Simulation summary

With r²SCAN, we obtain for La2Pt3Zn4Ga (P-4m2) a states at the Fermi level per eV per atom of its element (La 5d) of 0.79, a states at the Fermi level per eV per atom of its element (La 4f) of 0.10, a states at the Fermi level per eV per atom of its element (Pt 5d) of 0.21, a states at the Fermi level per eV per atom of its element (Zn 3d) of 0.010, a states at the Fermi level per eV per atom of its element (Ga 4s) of 0.077 and a states at the Fermi level per eV per atom of its element (Ga 4p) of 0.54.